{"compound": "HF-modified a-InGaZnO4 (7.7 HF per nm² added to the bare surface)", "system": "recoil ejection of H2O from the surface, kick along the outward normal to the group H2O as a whole, which has 1 O-Zn bond to the surface and whose O lies 0.65 Å below the highest atom, 1.16 nm² cell at 0 K, one trajectory after a recoil of 1.765 eV", "method": "r2SCAN molecular dynamics", "remark": "may be off, as the trajectory didn't conserve energy well; a learned potential made the glass", "greatest atomic displacement in the substrate at the instant the recoiling H2O escapes [Å]": 0.26}
{"compound": "SiO2 in the α-cristobalite phase with 4.9 F atoms per nm² on its (101) facet", "system": "recoil ejection of SiF from the surface, kick 50° from the outward normal at a random open azimuth to the group SiF as a whole, which has 3 Si-O bonds to the surface and whose Si lies 1.45 Å below the highest atom, 1.63 nm² cell at 0 K, one trajectory after a recoil of 29.55 eV", "method": "r2SCAN molecular dynamics", "greatest atomic displacement in the substrate at the instant the recoiling SiF escapes [Å]": 0.86}